Compound; Symmetry; Case; Method; Theoretical energy band gap [eV]
(110)-oriented SrAuBiSe₃ surface; No. 11; film thickness 10.8 Å; DFT-HSE06; 1.11